{"formula": "W3MnCo4P4", "sg": "Pm", "case": "(010)-plane biaxial strain: -0.8%", "xc": "DFT-PBEsol", "electronic density of states near the Fermi level (within about 0.4 eV) [states/eV per atom]": 0.724, "spin polarisation of the electronic states near the Fermi level [%]": 1.58, "largest local magnetic moment (spin contribution) [Bohr magnetons]": 2.303, "strain energy E_s [meV/atom]": 1.663}
{"formula": "GeSc2Se2Te2", "case": "2D slab", "xc": "DFT-r2SCAN", "remark": "doubtful", "ionisation energy [eV]": 6.02}